First-principles data

Q: What does r2SCANh give for bismuth pyrotitanate (No. 144)?
A: The theoretical least direct gap is 3.75 eV, the theoretical band gap with spin-orbit coupling is 3.60 eV, the density is 7.32 g/cm³ and the energy above competing phases is 24 meV/atom.
Measurements on Bi2Ti2O7 (Fd-3m) find a band gap of 3.0 eV. Measurements on Bi2Ti2O7 (pyrochlore, Fd-3m) find a band gap of 2.8 eV (approximate).

Q: What does HSE give for GePo (No. 198)?
A: The theoretical least direct gap is 0.79 eV.